Computed values

| formula | symmetry | case | functional | remark | result |
|---|---|---|---|---|---|
| hydroxylated α-Al2O3(0001), with 15.3 bridging OH per nm² | - | band of the bend of CH bonded to two C (mixed with the bend of OH bonded to two Al and Hf; the 5th highest in wavenumber of 7 such; one mode per cell) at the reacting site after the step O-H* + Hf(MeCp)2Me(OMe) → O-Hf(MeCp)2(OMe)* + CH4, 1.4 nm² cell | rev-vdW-DF2 | such values missed their lab check in r2SCAN+rVV10; the product may have lower forms | harmonic wavenumber 859 1/cm |
| monoclinic HfO2 | - | (Si(Hf) + Sn(Hf)) complex, charge -2, C1 symmetry, local vibrational mode: the highest of 3, mainly a stretch of O-Si | r2SCAN | its lab check passed, but had no case like this; the structure may be metastable in r2SCAN | harmonic wavenumber 947 1/cm; harmonic wavenumber for ²⁸Si → ³⁰Si isotopic substitution at the Si atom of the defect 942 1/cm; harmonic wavenumber after ¹⁶O → ¹⁸O isotopic substitution of one oxygen atom 1.63 Å from the defect's silicon 910 1/cm |
| AlN(10-10), with one NH2 on each top Al and one H on each top N | - | band of the umbrella of CH3 bonded to Si (3 modes per cell) at the reacting site after the step N-H* + SiMe3(NMe2) → N-SiMe3* + HNMe2, 0.9 nm² cell | r2SCAN+rVV10 | the product may have lower forms | intensity-weighted average harmonic wavenumber 1262 1/cm; harmonic wavenumber ν̃ of the deuterated analogue (D instead of H) 1003 1/cm |
| clean Co(0001) | - | band of the symmetric C-H stretch of CH2 bonded to C and S (one mode per cell) at the reacting site after the step EtSH → SEt* + H* (EtSH dissociates at a bond to H), 0.8 nm² cell | r2SCAN+rVV10 | such values missed their lab check in r2SCAN+rVV10; the product may have lower forms | harmonic wavenumber 3043 1/cm; anharmonic vibrational frequency in the Morse approximation 2911 1/cm; harmonic wavenumber ν̃ of the deuterated analogue (D instead of H) 2210 1/cm |
| 2H-MoS2 | P6_3/mmc | N(S), 2H polytype, at the measured lattice, charge 0, C3v symmetry, local vibrational mode: the 3rd highest of 3, mostly of atoms other than the defect's N, in a phonon gap | HSE06 | its lab check passed, but had no case like this | harmonic wavenumber 251 1/cm |
| otherwise H-passivated Si(001)-(2×1) surface | - | band of the antisymmetric deformation of SnH3 bonded to Ge (2 modes per cell) at the reacting site after the step SnH4(g) → SnH3* + H* (at the two atoms of one dimer (bare Ge and bare Ge)), 2.4 nm² cell | PBEsol | the product may have lower forms | intensity-weighted average harmonic wavenumber 685 1/cm |
| beta-Ga2O3 | C2/m | (Ge(Ga) + H(i)) complex, charge 0, at a 4-fold site of Ga, C1 symmetry, local vibrational mode: the highest of 3, mainly a stretch of Ge-H | r2SCAN | - | harmonic wavenumber 2003 1/cm; harmonic vibrational frequency of the deuterated defect (H → D) 1428 1/cm |
| H-passivated 4H-SiC(0001) with one H per top-layer Si atom | - | gain peak (mostly the antisymmetric C-H stretch of CH3 bonded to Si) in the infrared difference spectrum (after less before, reacting groups only, field normal to the surface, 20 cm-1 line width) of the step Si-H* + SiMe3(NMe2) → Si-SiMe3* + HNMe2, 1.0 nm² cell | r2SCAN+rVV10 | the product may have lower forms | harmonic wavenumber 3097 1/cm |